Calculated properties

r²SCAN run on bismuth manganese vanadium oxide BiMnVO5 (space group P-1) finished: incompressibility = 55 GPa
r²SCAN+rVV10 run on Bi3Se4 (space group R-3m), (0001) surface finished: surface energy = 0.16 J m-2
r²SCAN+rVV10 run on MnGe2Se4 (space group P21/m) finished: heat of formation = -0.38 eV per atom
r²SCAN run on Ca3CePt4 intermetallic (space group I4/mmm) finished: incompressibility = 81 GPa
r²SCAN+U ΔSCF, scaled to measurement run on Lu2ZrO5 (space group Cmcm) finished: est. first 4f-to-5d transition energy of Ce(III) in absorption = 3.06 eV
GGA-PBEsol run on scandium nickel silicide Sc3NiSi3 (space group C2/m) finished: incompressibility = 121 GPa
HSE06+D3 run on Nd2NI3 (space group C2/m) (remark: 4f levels left out) finished: computed bandgap energy = 2.00 eV
LDA run on zinc titanium nitride ZnTi4N3 (space group P63/mmc) finished: crystal density = 5.79 g/cm³, energy relative to competing phases = 38 meV atom⁻¹, density of states at the Fermi level = 0.54 per eV per atom
a search for other structures (r²SCAN, from learned potentials' guesses) run on silver telluride AgTe5 (space group Cmcm) finished: energy difference E(lowest other structure found) − E(crystal) = -19 meV atom⁻¹
r²SCAN, against HSE06's band edges run on Y2HfO5 (space group Cmcm), interstitial Be finished: defect donor level below the conduction band edge = 0.70 eV, acceptor level above the VBM = 5.46 eV, deepest defect energy level (above the VBM or below the CBM, whichever is closer) = 0.98 eV
r²SCAN run on Zr2Fe2Ge2C (space group C2/m) finished: atomic volume = 14.7 Å³ per atom
r²SCAN run on barium aluminum germanide Ba3Al2Ge3 (space group Pnma), (201)-oriented surface (remark: perhaps lowered by a distortion) finished: surface energy = 0.59 J m-2
r²SCAN run on Mg2Ge3O8 (space group R-3m) finished: crystal density = 4.71 g/cm³, energy relative to competing phases = 139 meV atom⁻¹, cohesive energy of the solid = 5.00 eV per atom
HSE run on 2H-YCuO2 finished: computed minimum vertical gap between the valence and conduction bands = 4.06 eV
r²SCAN run on barium holmium iron sulfide BaHo2FeS5 (space group I4/mcm), (112)-oriented surface finished: surface energy = 0.55 J m-2
r²SCAN run on Sc3MgIn intermetallic (space group Cmcm) (remark: the magnetic order is undecided) finished: magnetization M = 0.16 μ_B/atom
r²SCAN run on GdCo3Ga2 intermetallic (space group P6/mmm), (30-31)-oriented surface finished: surface energy = 1.52 J m-2
GGA-PBEsol run on Rh2Pd13 intermetallic (space group P-1) (remark: the magnetic order is undecided) finished: maximum magnetic moment on an individual atom = 0.25 μ_B, magnetization = 0.08 T, spin polarization ratio at the Fermi energy (absolute value) = 1 %, energetic preference for ferromagnetism over the lowest-lying alternative ordering = 1 meV per magnetic atom
r²SCAN, harmonic run on Mg4Al3Cr4SbS16 (space group P2/m), element: Sb finished: lowest Γ-point optical phonon frequency (r2SCAN, negative if imaginary) = 70 cm^-1, r2SCAN frequency of the highest-lying Γ phonon before the LO-TO correction = 413 cm^-1, ω_min at cell-doubling q-points (r2SCAN, negative if imaginary) = 52 cm^-1, softest unstable phonon frequency calculated with the r2SCAN functional (negative, or 0 if there is none) = 0 cm^-1, max. phonon freq. (r2SCAN) = 428 cm^-1, mode-averaged phonon frequency ω_avg from the r2SCAN meta-GGA = 251 cm^-1
r²SCAN+rVV10 run on lithium copper selenide LiCuSe2 (space group P21/c) finished: heat of formation = -0.55 eV per atom
r²SCAN+rVV10 run on lanthanum lead telluride La2PbTe (space group P4/mmm), neutral missing tellurium atom, under tellurium-rich conditions finished: formation energy E_f = 4.88 eV
band alignment (HSE06, as a correction to r²SCAN+rVV10) run on zinc-blende gallium arsenide, (110)-oriented surface, atoms: as cut, against: water finished: HER driving force of conduction-band electrons at pH 7 from HSE06 = 0.38 eV, OER driving force of photogenerated holes at pH 7 from HSE06 = -0.16 eV, HSE06 minimum band-edge margin for overall water splitting at neutral pH = -0.16 eV
r²SCAN+U run on magnesium iron titanium oxide MgFeTi4O10 (space group Amm2) finished: surface oxygen vacancy formation energy = 4.79 eV
r²SCAN run on CuAu-ordered CuInTe2 (space group P-4m2), (001) surface finished: surface energy = 0.27 J m-2
r²SCAN run on Cu3Au-type Pt3Cd finished: shear elastic modulus = 55 GPa, Young modulus = 153 GPa
r²SCAN run on CsPtGe (space group P63/mmc) finished: heat of formation = -0.34 eV per atom
PBEsol, at the ground state's structure run on Sr7ZrSi6O21 (space group R-3) finished: estimated E_C − E_5d(Ce³⁺) = 0.52 eV
r²SCAN run on copper silicide Cu8Si (space group Cmcm) finished: magnetization M = 0.00 μ_B/atom
r²SCAN+D4 run on Mo2SeS3 (space group P3m1) finished: incompressibility = 54 GPa
r²SCAN run on NiAs-type NiPb finished: atomic volume = 18.7 Å³ per atom
r²SCAN run on gallium tin oxide GaSnO2 (space group R-3m) finished: heat of formation = -1.52 eV per atom
r²SCAN run on Ta5Os intermetallic (space group C2/m), (101)-oriented surface finished: surface energy = 2.80 J m-2